Boltzmann equation in PET-MAD, on a structure that the potential relaxed and DFT didn't gives ZrO2 (space group Pnma) (temperature: 600) an orientationally averaged κph at T = 600 K from the BTE with MLIP force constants of 5.67 W/m·K, a maximum directional lattice thermal conductivity κ_lat at T = 600 K (BTE with MLIP force constants) of 6.96 W/m·K, a lattice thermal conductivity along the least conductive direction at 600 K (BTE, machine-learned potential) of 3.86 W/m·K, a lattice thermal conductivity anisotropy ratio κ_max/κ_min at 600 K (BTE, machine-learned potential) of 1.80, an orientation-averaged phonon thermal conductivity at 600 K excluding phonon-isotope scattering (BTE with MLIP force constants) of 5.69 W/m·K and a mean relative phonon linewidth at 600 K (BTE, machine-learning potential) of 4.2 %.